We ran r2SCAN+U+rVV10 on MnVF8 [C2/m] and found that its volume is 11.8 Å³/atom.
When Na2O [Fm-3m] (ion: Na, by: vacancy, directions: 1) is calculated with r2SCAN (on a learned potential's structures, which DFT didn't relax again where its forces were small, with any size correction from that potential's own relaxations), the migration barrier for Na by vacancies along the easiest path is 0.21 eV.
We ran HSE on BeCO3 [P63/m] and found that its theoretical least direct gap is 6.26 eV.
When NiSbO4 [Cmmm] is calculated with r²SCAN, the energy of formation is -1.28 eV/atom.